DFT results

Q: What does r2SCAN+rVV10 give for a short-circuited Al(111)/wurtzite Al0.67Sc0.33N(0001)/Al(111) capacitor (8 cation planes thick, ordered alloy with zigzag chains of the rarer cation, fcc Al strained to fit the film, abrupt single-domain model, with 1/3 N removed and 1/3 O added for each outermost cation at its top interface, polarized toward the top interface, at the interface that the polarization points toward) (remark: not checked against measurements; an electrode reconstructed)?
A: The max. height of film O above the film's terminating cation layer is -0.67 Å.